DFT results

| Compound | Space group | Method | E$_{form}$ [eV per atom] |
|---|---|---|---|
| Hg1 In2 Se2 | #187 | r2SCAN | -0.51 |